SnSO4 (P-1)
functional: r²SCAN+rVV10
incompressibility: 28 GPa

CsRb2SiF7 (P4/mbm)
functional: r2SCAN
incompressibility: 31 GPa

VMn2Rh (P4/mmm)
functional: r2SCAN
incompressibility: 147 GPa

Au2Mg2Sn2Sr (R-3m)
functional: r2SCAN
incompressibility: 56 GPa

Mg3Pt12W (P4/mmm)
functional: r2SCAN
incompressibility: 223 GPa

SrNi(SeO4)2 (R-3)
functional: r²SCAN+U
incompressibility: 61 GPa

Mo12Ga2AlSi (Pmmm)
functional: r2SCAN
incompressibility: 247 GPa

C12H32Cl2CuN4O8 (P-1)
functional: r²SCAN+rVV10
incompressibility: 13 GPa

Hf5N6Ti (C2/m)
functional: r2SCAN
incompressibility: 278 GPa

AgCu4Ge3La2 (P-4m2)
functional: r2SCAN
incompressibility: 100 GPa

B4Mo2NbV (Amm2)
functional: r2SCAN
incompressibility: 300 GPa

Bi5Ca8Te (I-4)
functional: r²SCAN+rVV10
incompressibility: 39 GPa